DFT results

[DFT-r2SCAN] ScRu2Al (No. 123): ⟨q_Bader⟩(Sc) = 1.49 e, ⟨q_Bader⟩(Ru) = -1.58 e, ⟨q_Bader⟩(Al) = 1.66 e
[r2SCAN+rVV10] double perovskite Cs2AgInBr6 (Fm-3m): ⟨q_Bader⟩(Cs) = 0.86 e, ⟨q_Bader⟩(Ag) = 0.58 e, ⟨q_Bader⟩(In) = 1.50 e, ⟨q_Bader⟩(Br) = -0.63 e
[DFT-r2SCAN] La5Au3 (No. 193): ⟨q_Bader⟩(La) = 1.11 e, ⟨q_Bader⟩(Au) = -1.86 e
[r2SCAN+rVV10] PtIr2Te6 (C2/m): ⟨q_Bader⟩(Pt) = -0.46 e, ⟨q_Bader⟩(Ir) = -0.42 e, ⟨q_Bader⟩(Te) = 0.22 e
[DFT-r2SCAN] Ca2Rh2Si (C2/c): ⟨q_Bader⟩(Ca) = 1.34 e, ⟨q_Bader⟩(Rh) = -1.52 e, ⟨q_Bader⟩(Si) = 0.37 e
[r2SCAN+rVV10] Ge3AsP2 (C2/m): ⟨q_Bader⟩(Ge) = 0.44 e, ⟨q_Bader⟩(As) = -0.31 e, ⟨q_Bader⟩(P) = -0.51 e
[DFT-r2SCAN] CsTlTcF6 (No. 102): ⟨q_Bader⟩(Cs) = 0.94 e, ⟨q_Bader⟩(Tl) = 0.92 e, ⟨q_Bader⟩(Tc) = 2.42 e, ⟨q_Bader⟩(F) = -0.71 e
[DFT-r2SCAN] Pd14InSb (No. 123): ⟨q_Bader⟩(Pd) = -0.12 e, ⟨q_Bader⟩(In) = 0.88 e, ⟨q_Bader⟩(Sb) = 0.73 e
[DFT-r2SCAN] Sc4HfZr3N8 (No. 166): ⟨q_Bader⟩(Sc) = 1.79 e, ⟨q_Bader⟩(Hf) = 2.17 e, ⟨q_Bader⟩(Zr) = 2.08 e, ⟨q_Bader⟩(N) = -1.95 e
[DFT-r2SCAN] Eu(CH3ON)2(HCO2)3 (No. 5): ⟨q_Bader⟩(N) = -1.33 e, ⟨q_Bader⟩(H) = 0.26 e, ⟨q_Bader⟩(Eu) = 2.24 e, ⟨q_Bader⟩(C) = 1.66 e, ⟨q_Bader⟩(O) = -1.28 e
[DFT-r2SCAN] CaIn2Ga4 (No. 63): ⟨q_Bader⟩(Ca) = 1.39 e, ⟨q_Bader⟩(In) = 0.03 e, ⟨q_Bader⟩(Ga) = -0.37 e
[DFT-r2SCAN] Au6Ga2Ge (No. 12): ⟨q_Bader⟩(Au) = -0.31 e, ⟨q_Bader⟩(Ga) = 0.74 e, ⟨q_Bader⟩(Ge) = 0.38 e
[DFT-r2SCAN] La5Cu3 (No. 123): ⟨q_Bader⟩(La) = 0.80 e, ⟨q_Bader⟩(Cu) = -1.33 e
[DFT-r2SCAN] NaAg2GaF6 (No. 14): ⟨q_Bader⟩(Na) = 0.90 e, ⟨q_Bader⟩(Ag) = 0.80 e, ⟨q_Bader⟩(Ga) = 2.19 e, ⟨q_Bader⟩(F) = -0.78 e
[DFT-r2SCAN] Rh3AuZn4 (Pmmm): ⟨q_Bader⟩(Rh) = -0.48 e, ⟨q_Bader⟩(Au) = -0.57 e, ⟨q_Bader⟩(Zn) = 0.50 e
[DFT-r2SCAN] NdCuGe2 (No. 63): ⟨q_Bader⟩(Nd) = 1.53 e, ⟨q_Bader⟩(Cu) = -0.30 e, ⟨q_Bader⟩(Ge) = -0.61 e
[r2SCAN+U] KCeO2 (No. 166): ⟨q_Bader⟩(K) = 0.81 e, ⟨q_Bader⟩(Ce) = 2.02 e, ⟨q_Bader⟩(O) = -1.41 e
[DFT-r2SCAN] CaGa2Si2 (No. 164): ⟨q_Bader⟩(Ca) = 1.39 e, ⟨q_Bader⟩(Ga) = 0.23 e, ⟨q_Bader⟩(Si) = -0.93 e
[r2SCAN+rVV10] Ca2ZnSb2 (No. 62): ⟨q_Bader⟩(Ca) = 1.40 e, ⟨q_Bader⟩(Zn) = 0.16 e, ⟨q_Bader⟩(Sb) = -1.48 e
[r2SCAN+rVV10] Bi2CuSnSe5 (Cmc21): ⟨q_Bader⟩(Bi) = 1.08 e, ⟨q_Bader⟩(Cu) = 0.43 e, ⟨q_Bader⟩(Sn) = 1.09 e, ⟨q_Bader⟩(Se) = -0.74 e
[DFT-r2SCAN] La12Ni5Sn (No. 71): ⟨q_Bader⟩(La) = 0.79 e, ⟨q_Bader⟩(Ni) = -1.51 e, ⟨q_Bader⟩(Sn) = -1.95 e
[DFT-r2SCAN] Sr5PbO6 (No. 12): ⟨q_Bader⟩(Sr) = 1.54 e, ⟨q_Bader⟩(Pb) = 1.13 e, ⟨q_Bader⟩(O) = -1.47 e
[DFT-r2SCAN] Y3InN2 (No. 194): ⟨q_Bader⟩(Y) = 1.75 e, ⟨q_Bader⟩(In) = -1.23 e, ⟨q_Bader⟩(N) = -2.02 e
[DFT-r2SCAN] CrFe4Co10Ge5 (No. 166): ⟨q_Bader⟩(Cr) = 0.76 e, ⟨q_Bader⟩(Fe) = 0.45 e, ⟨q_Bader⟩(Co) = -0.19 e, ⟨q_Bader⟩(Ge) = -0.13 e